fluorinated monoclinic HfO2(-111) surface (18.3 F/nm²), C atom (bonded to H, 2 C and Co; one of 5 alike) of intact adsorbed CoCp(CO)2, coverage 0.76 per nm² by PBEsol ΔSCF on r²SCAN+rVV10 geometries (remark: not checked against measurements; the surface is metastable, as it has a lower form; a bond of the surface opens) -> core-level C 1s binding-energy shift (relative to C bonded to H, 2 C and Co in gaseous CoCp(CO)2) 0.00 eV
amorphous SiO2 bearing 4.1 OH groups per square nanometer, C atom (in a molecule with no bond to the surface; bonded to 3 H and N; one of 10 alike) of intact adsorbed Ta(NMe2)5, coverage 0.69 per nm² by r²SCAN ΔSCF on r²SCAN+rVV10 geometries (remark: not checked against measurements; one small patch, and a learned potential made the glass; the surface is metastable, as it has a lower form; at best metastable, as a reacted form is lower) -> core-level C 1s binding-energy shift relative to C bonded to 3 H and N in gaseous Ta(NMe2)5 -0.12 eV, initial-state part of the C 1s shift (relative to C bonded to 3 H and N in gaseous Ta(NMe2)5) 0.46 eV
hydroxylated α-Al2O3(0001) surface with 15.3 bridging OH groups per nm², C atom (bonded to H, 2 C and La; one of 15 alike) of intact adsorbed LaCp3, coverage 0.73 per nm² by HSE06 ΔSCF on r²SCAN+rVV10 geometries (remark: not checked against measurements; less sure, as electrons probably drifted into a level that the hole pulls down) -> core-level C 1s binding-energy shift (relative to C bonded to H, 2 C and La in gaseous LaCp3) -1.44 eV